At the HSE06 level, orthorhombic Al₁₀Si₂O₁₉ (space group Cmc2₁) shows a computed band gap of 5.33 eV.